First-principles data

Q: What does HISS give for an H interstitial near where pseudomorphic Al0.25Ga0.75N meets the (0001) face of GaN (5.0 Å into the Al0.25Ga0.75N from interface 1, the Ga face, (0001), of GaN against Al0.25Ga0.75N, bonded to 1 N at charge +1, bonded to 1 Al + 2 Ga at charge -1) (remark: one site in one model; the same calculation in HSE06 missed its lab check)?
A: The effective correlation energy U for defect charge q = 0 is -1.81 eV.

Task: estimate the hybrid DFT (HSE06) result for N on O's site in amorphous InGaZnO4 (at an O site originally bonded to Zn at 1.97 Å, Ga at 2.01 Å, In at 2.11 Å, In at 2.54 Å) (remark: a learned potential made the glass; not checked against measurements, and a related check on crystals missed; a single hole may be bound too weakly; one site in one model).
Answer: effective electron–electron correlation energy U 0.23 eV

Q: What does DD-PBE0 give for the molecular O2 interstitial defect in amorphous GaZnO (Ga/Zn = 1/1) (next to a void, where at charge 0 it settles as molecular O2 in the triplet state, both O atoms lacking bonds to metal cations) (remark: a learned potential made the glass; not checked against measurements, and a related check on crystals missed; one site in one model)?
A: The effective electron–electron correlation energy U is 0.08 eV.

Task: estimate the HSE06 (relaxed in HSE06) result for interstitial O in amorphous In-Ga-Zn oxide (In:Ga:Zn = 2:1:3) (at a site where it rests at charge 0 as a peroxide ion, with O bonded to Zn at 1.99 Å, Zn at 2.01 Å, Zn at 2.41 Å, and O bonded to Zn at 2.05 Å, Zn at 2.18 Å, In at 2.27 Å) (remark: a learned potential made the glass; not checked against measurements, and a related check on crystals missed; one site in one model; includes a lasting rearrangement of the glass).
Answer: effective electron–electron correlation energy U -0.54 eV